Computed values

MnCmO3 (Pnma, #62) | r2SCAN+U | minimum Mn–O interatomic distance 1.92 Å | nearest-neighbour distance d(Cm–O) 2.34 Å
AuCsI2 (C2/m, #12) | r2SCAN+rVV10 | formation enthalpy -0.86 eV atom⁻¹
Y3PtAl3Si2 (P-62m) | DFT (r2SCAN) | perceptual lightness L* 76 | colour parameter a* -1 | b* 0.00 | C*ab 1
BiY8Sb3Te4 (R-3m, #166) | r2SCAN+rVV10 | reflectance at a wavelength of 450 nm 33 % | reflectance at a wavelength of 550 nm 30 % | reflectance at a wavelength of 633 nm 26 % | reflectance at a wavelength of 650 nm 25 %
TeSe2 (R-3m, #166) | r2SCAN+rVV10 | minimum Te–Se interatomic distance 2.82 Å
FeCo2NiN (P4/mmm) | DFT (r2SCAN) | size of the N NMR quadrupolar coupling CQ 0.226 MHz | highest zero-field quadrupole resonance frequency of the N nuclei 0.169 MHz
Cr2DyGe2 (I4/mmm, #139) | DFT (r2SCAN) | size of the Ge NMR quadrupolar coupling CQ 36.0 MHz | highest zero-field quadrupole resonance frequency of the Ge nuclei 6.01 MHz
Bi3AgPd4Ba2 (P-4m2, #115) | r2SCAN+rVV10 | V/N 25.0 Å^3/atom